At the PBEsol on rescaled r²SCAN geometries level, C bound to the Si vacancy in NbSi2 [#180] (remark: not checked against measurements) shows a log10 of the vacancies per host atom needed to trap half of the C (100 °C) of -24.0, a log10 of the vacancies per host atom needed to trap half of the C (400 °C) of -13.6 and a log10 of the vacancies per host atom needed to trap half of the C (800 °C) of -8.8. According to PBEsol on rescaled r²SCAN geometries, C trapped at a vacancy of Si in TiSi2 [Cmcm] (the lowest of the inequivalent Si sites) (remark: not checked against measurements) has a log10 of the vacancies per host atom needed to trap half of the C (100 °C) of -19.7, a log10 of the vacancies per host atom needed to trap half of the C (400 °C) of -11.4 and a log10 of the vacancies per host atom needed to trap half of the C (800 °C) of -7.5. At the PBEsol on rescaled r²SCAN geometries level, C bound to the B vacancy in HfB2 [#191] (remark: not checked against measurements) shows a log10 of the vacancies per host atom needed to trap half of the C (100 °C) of -87.5, a log10 of the vacancies per host atom needed to trap half of the C (400 °C) of -48.6 and a log10 of the vacancies per host atom needed to trap half of the C (800 °C) of -30.6.